Formula; Symmetry; System; Theory; Remark; Result
LiCrOS; No. 156; -; PET-OMat-S (machine-learned potential); "not the ground state; without LO-TO splitting"; ω_max(Γ) 494 1/cm
α2-Ti3Al; -; [0001], [1-100] shear strain component = +2.4%; LDA; -; "energy difference ΔE with respect to the unstrained lattice 1.690 meV/atom; shear component of the stress tensor 1.458 GPa"